DFT results

Task: estimate the r2SCAN meta-GGA result for Ta$_{3}$NbGa$_{2}$C$_{2}$ (space group P3m1, trigonal).
Answer: average Bader volume per Ta atom 13.7 Å3, average Bader volume per Nb atom 13.6 Å3, average Bader volume per Ga atom 18.6 Å3 and average Bader volume per C atom 11.0 Å3

Q: What does r2SCAN+U give for Rb4CuCo2O7 (space group P-1)?
A: The hull distance is 46 meV/atom and the crystallographic density D$_{x}$ is 3.86 g/cm3.

Q: What does r2SCAN shifted to the HSE06 gap give for CaZnAsF (space group P4/nmm, tetragonal)?
A: The computed optical absorption onset relative to E$_{g}$ is 0.86 eV, the direct absorption onset at α = 10 μm⁻¹ is 3.27 eV, the direct absorption coefficient at 589 nm is 0.044 per μm and the ideal solar cell efficiency η (thickness L = 0.5 μm, direct absorption) is 5.4 %.

Q: What does r2SCAN+U+rVV10 give for KCaCo$_{2}$Cl$_{8}$ (space group P$\bar{1}$, triclinic)?
A: The electron effective mass m$_{n}$* (density of states) is 7.7 m₀, the N$_{C}$ (300 K) is 5.3e+20 cm⁻³, the CB1–CB2 separation within the CBM spin channel is 2.51 eV, the effective mass of holes is 5.2 m₀, the m$_{h}$* (DOS) is 4.4 m₀ and the effective density of states in the valence band at 300 K is 2.4e+20 cm⁻³.

Q: What does r2SCAN meta-GGA give for Ba$_{3}$CaB$_{24}$ (space group P4/mmm, tetragonal)?
A: The 5p orbital population per Ba atom (occupied states) is 5.9, the DOS-weighted average of E − E$_{F}$ over occupied Ba 5p states is -12.32 eV, the 2p orbital population per B atom (occupied states) is 2.5 and the DOS-weighted average of E − E$_{F}$ over occupied B 2p states is -4.17 eV.

Task: estimate the r2SCAN meta-GGA result for Sc$_{2}$Mn$_{2}$Ge$_{2}$C (space group C2/m, monoclinic).
Answer: bulk modulus B 103 GPa

Q: What does r2SCAN meta-GGA give for Y$_{3}$Mg$_{3}$Pd$_{2}$Zn (space group P$\bar{6}$2m, hexagonal)?
A: The V$_{zz}$(Pd) is 8.15 ×10²¹ V/m², the EFG asymmetry parameter η at the Pd site is 0.00, the Pd quadrupolar coupling constant C$_{Q}$ (absolute value) is 130 MHz, the highest NQR transition frequency for Pd is 39.0 MHz, the V$_{zz}$(Zn) is 0.76 ×10²¹ V/m² and the EFG asymmetry parameter η at the Zn site is 0.00.

Task: estimate the r2SCAN meta-GGA result for SrPt(SO4)2 (space group C2/m).
Answer: electron effective mass m$_{n}$* (density of states) 11 m₀, N$_{C}$ (300 K) 9.4e+20 cm⁻³, energy offset of the second conduction band from the first 3.60 eV, effective mass of holes 4.1 m₀, m$_{h}$* (DOS) 9.5 m₀ and effective density of states in the valence band at 300 K 7.3e+20 cm⁻³